1. Cu2O(100) with 5.6 bridging OH per nm² (a model of copper's native oxide) versus amorphous SiO2 with 4.1 OH per nm², initial uptake of HfCl4 after the inhibitor butanethiol (100 Pa; a layer with a one-molecule gap in each cell wherever it stays), precursor at 10 Pa: transition-state theory on optB88-vdW//r2SCAN+rVV10 (no better than guessing on published processes) (remark: r2SCAN+rVV10 missed its lab check on sticking probabilities; first steps on ideal surfaces, not a film's selectivity; one patch of a glass that a learned potential made; the limits are for a further step that takes 1 s or no time; the slab has a lower form; this approach missed its lab check on selectivity) lower limit of log10 of the uptake rate on oxidised Cu over that on SiO2 (150 °C) -12.5, lower limit of log10 of the uptake rate on oxidised Cu over that on SiO2 (250 °C) -10.9, lower limit of log10 of the uptake rate on oxidised Cu over that on SiO2 (350 °C) -9.8, upper limit of log10 of the uptake rate on oxidised Cu over that on SiO2 (150 °C) -10.6, upper limit of log10 of the uptake rate on oxidised Cu over that on SiO2 (250 °C) -9.4, upper limit of log10 of the uptake rate on oxidised Cu over that on SiO2 (350 °C) -8.5